Computed values

Formula; Case; Theory; Remark; Result
SiH2Cl2* dissociation to SiHCl2* + H* over Cl-precovered (10.3 nm⁻²), Si-terminated C54-TiSi2(111); periodic surface cell of 1.36 square nanometres; RPBE//rev-vdW-DF2; "the surface itself rearranges; the layer rearranges into a higher form than its reference, and a lower one may exist; an adsorbed state may be short-lived; the layer rearranges into a lower form than its reference; the layer has a lower arrangement that the search missed; counts from the reactant's rearranged layer; the top may be too high, as its layer is in a higher form than the reactant's; may include a further rebuilding of the surface"; activation energy of the reverse reaction from the separately adsorbed products 1.59 eV
orthorhombic Pca2_1 ZrO2 with Y and Ce on 6.25% and 3.12% of the cation sites and compensating V_O on 1.56% of the O sites; zero stress, one Zr29Y2CeO63 special quasirandom structure (SQS); HSE06; not checked against measurements; mean electronic dielectric constant 4.63
Si0.5Ge0.5(100)-(2×1), with one Cl on each dimer atom; "etch step (*Si)2SiCl2 → the surface without it + SiCl2(g) (SiCl2 leaving; once the site has reacted with 1 Cl2), at the Si that starts bonded to Cl at 2.04, Cl at 2.06, Si at 2.33 and Si at 2.33 Å, whose 2.33 Å bond breaks, 1.22 nm² cell"; r²SCAN+rVV10; "includes the strain of a crowded layer; its k-points omit Γ, so the gap may be too wide; one random arrangement of the alloy"; "vacuum-referenced highest occupied eigenvalue of the slab prior to the step -6.28 eV; slab LUMO energy vs. vacuum before the reaction step -4.85 eV; vacuum-referenced energy of the slab's highest occupied state after reaction and desorption of any volatile product -6.37 eV; lowest unoccupied energy level of the slab relative to vacuum after the reaction step and removal of any gaseous product -5.58 eV"
bare Ru(0001); "Cl atom (bonded to 3 Ru of the surface; one of 3 alike) of the adsorbed product of the step MoCl3* → MoCl2* + Cl* (earlier: MoCl5 dissociates at its bond to Cl, then the fragment gives Cl to the face), coverage 0.99 per nm²"; r²SCAN ΔSCF on r²SCAN+rVV10 geometries; "not checked against measurements; the product may have lower forms"; "Cl 2p3/2 core-level shift (CLS) from Cl bound to H in gas-phase HCl after conversion to the vacuum scale by adding the adsorbate-free surface's work function -3.52 eV; Cl 2p3/2 initial-state shift vs. H-bound Cl in HCl(g), adsorbate-free surface work function added 0.98 eV; final-state term of ΔBE(Cl 2p3/2) vs. Cl bonded to H in gas-phase HCl, after adding the work function Φ of the adsorbate-free surface -4.50 eV"
H-saturated Si(100)-2×1 (two H per dimer, one on each Si); gain peak (mostly the symmetric C-H stretch of CH2 bonded to C and N) in the infrared difference spectrum (after less before, reacting groups only, field normal to the surface, 20 cm-1 line width) of the step Si-H* + Hf(NEtMe)4 → Si-Hf(NEtMe)3* + HNEtMe, slab model with a cell area of 1.2 nm²; r²SCAN+rVV10; "not checked against measurements; this method's intensities are noisy on Si and Ge, and weak ones by twofold or more; the product may have lower forms"; gain in integrated IR intensity per cell, taken as that of one line of matching height 5.8 km/mol
atomic Cl adsorbed on bare monoclinic WO3(001); coverage 0.92 per nm²; r²SCAN+rVV10; -; "Bader charge on the adsorbate (net, positive for electron loss) -0.17 e; adsorption-induced vacuum level shift 0.02 eV; magnitude of the net Hirshfeld spin moment on the adsorbate 0.65 Bohr magnetons"
2H-tungsten(IV) sulfide; palladium substituting for tungsten; r²SCAN+rVV10 with HSE06 band edges; "less sure for a partly filled d or f shell; a charge may not be stable"; "(0/+) thermodynamic transition level above the valence band edge 0.08 eV; (0/+) thermodynamic transition level below the conduction band edge 1.50 eV; (2−/−) thermodynamic transition level above the valence band edge 1.40 eV; (2−/−) thermodynamic transition level below the conduction band edge 0.18 eV"
an O vacancy with 2 N in place of 2 O beside it near the interface of amorphous SiO2 on amorphous InGaZnO4; 0.8 Å into the amorphous InGaZnO4 from interface 1; HSE06; one site in one model; total spin magnetization in charge state +4 0.00 Bohr magnetons